* tetragonal GaInCu2S4 in I-4: DFT-HSE06 (remark: doubtful: it includes the strain energy of another functional's geometry) CuInS2–CuGaS2 mixing energy (I-42d endmembers as reference) 2.461 meV atom⁻¹